r2SCAN+rVV10 predicts that the reaction O-H* + SiMe3Cl → O-SiMe3* + HCl (SiMe3Cl = chlorotrimethylsilane) on amorphous SiO2 with 4.1 OH per nm² (1.45 nm² cell) (remark: one patch of a glass that a learned potential made; the slab has a lower form) has a Bader charge of the reacting Si atom at the transition state of 2.90 e and a Bader charge of the reacting Cl atom at the transition state of -0.73 e.